Calculated properties

Crystal & Space group & System & Theory & Remark & Result \\
\hline
monoclinic zirconia & - & H_i–La_Zr complex, charge -2, atom: Zr with 7 O at 1.99 to 2.33 Å and 1 H at 2.10 Å, 2.1 Å from the defect & r²SCAN & - & QTAIM atomic charge of Zr in the ground state 2.59 e; shift in the QTAIM atomic charge of Zr from its value in the defect-free crystal -0.07 e \\
Si0.5Ge0.5(100)-(2×1), with one H on each dimer atom & - & Zr atom (in C9H17N2Zr; bonded to 2 N and 5 C, and to Si of the surface) of the adsorbed product of the step Si-H* + ZrCp(NMe2)3 → Si-Zr(C5H5)(NMe2)2* + HNMe2, coverage 0.82 per nm² & r²SCAN on r²SCAN+rVV10 geometries & one random arrangement of the alloy; the product may have lower forms & Q_Bader of Zr (ground state) 2.11 e; Q_Bader of Zr (final state, incl. core-hole charge) 1.88 e; number of electrons gained by the adsorbate on core-hole formation from Bader analysis, which overestimates the charge transfer 0.44 \\
Zr adatom on a free-standing 1T-HfS2 monolayer containing a single top-layer S vacancy & - & adsorption site on approach from below & r²SCAN+rVV10 & - & QB(Zr) 1.17 e; m_Hirshfeld(Zr) 0.00 Bohr magnetons; M_tot 0.0 Bohr magnetons; shortest Zr-S distance 2.43 Å; shortest Zr-Hf distance 3.06 Å \\
bixbyite scandium oxide & - & Zr_Sc–Al_Sc complex, charge +1, on the Sc site with 6 O at 2.12 Å and the Sc site with 6 O at 2.08 to 2.16 Å, atom: Zr with 6 O at 2.06 to 2.16 Å, part of the defect & r²SCAN & - & QTAIM atomic charge of Zr in the ground state 2.61 e \\
Zr interstitial in a-TiB2 & - & relaxed from the largest voids, site-averaged & r²SCAN & a learned potential made the glass & QB(Zr), relaxed site 1.50 e; atomic volume of Zr at its relaxed site from Bader analysis 12.7 Å3; Zr magnetic moment at the energy minimum 0 Bohr magnetons; minimum interatomic distance to Zr at its resting site 2.38 Å \\
ScAl & Pm-3m & Zr_Al & r²SCAN & - & net Bader charge of zirconium 0.05 e; μ(Zr) 0.75 Bohr magnetons; relaxation volume 14.3 Å3; minimum Zr-Sc distance 2.98 Å; minimum Zr-Al distance 3.23 Å \\